First-principles data

Crystal & Space group & System & Method & Remark & Result \\
\hline
MoBe & Cmcm & - & r²SCAN & - & volume 11.6 Å³/atom \\
orthorhombic B$_{2}$NbNi$_{2}$ & Pmmn, #59 & (101) surface plane & r²SCAN & - & surface energy 2.60 J/m2 \\
trigonal Al$_{2}$Mg$_{2}$Se$_{5}$ & P$\bar{3}$m1, #164 & - & QSGW & - & calculated band gap 3.20 eV \\
orthorhombic As$_{4}$Ca$_{3}$Ni$_{4}$ & Immm, #71 & - & r²SCAN & - & density 5.60 g/cm³; energy above competing phases 1 meV/atom; cohesive energy 4.13 eV/atom; states at Fermi level 0.53 per eV per atom \\
monoclinic GeMo$_{8}$O$_{32}$Zr$_{3}$ & C2, #5 & spin polarisation off & r2SCANh & - & density 4.81 g/cm³ \\
tetragonal Ag$_{2}$BeSiTe$_{4}$ & I$\bar{4}$2m, #121 & - & r2SCAN+rVV10 & - & bulk modulus 52 GPa \\
triclinic Ca$_{7}$O$_{38}$SnTa$_{12}$ & P1, #1 & spin polarisation off & r2SCANh & - & density 6.59 g/cm³ \\
KAs4O6(N3) & P6/mmm & - & HSE06 & - & calculated least direct gap 4.46 eV; calculated band gap with spin-orbit coupling 4.02 eV; density 3.37 g/cm³; energy above competing phases 126 meV/atom \\
rhombohedral Cd$_{2}$HgO$_{3}$ & R$\bar{3}$m, #166 & (10$\bar{1}$1) surface plane & r²SCAN & - & surface energy 0.74 J/m2 \\
cubic BaBiHg$_{2}$ & Fm$\bar{3}$m, #225 & - & r2SCAN+rVV10 & - & volume 30.5 Å³/atom \\
monoclinic Fe$_{2}$P$_{12}$Zr & C2/c, #15 & - & r2SCAN+rVV10 & - & volume 15.4 Å³/atom \\
cubic BeCl$_{32}$Mg$_{3}$Tl$_{24}$ & Pm$\bar{3}$m, #221 & - & HSEsol & - & volume 32.6 Å³/atom \\
tetragonal CoGaRu$_{6}$ & P4/mmm, #123 & - & r²SCAN & - & energy of formation 0.12 eV/atom \\
La2Ni4GaSi3 & P4mm & no spin & r²SCAN & - & volume 16.6 Å³/atom \\
Ta3W & Immm & - & r²SCAN & - & bulk modulus 226 GPa \\
tetragonal Hf$_{4}$N$_{5}$Zr & I4/m, #87 & (001) surface plane & r²SCAN & on (001), with the saddle 0.08 eV below the gas & barrier to splitting gaseous NH3 in r2SCAN 0.00 eV \\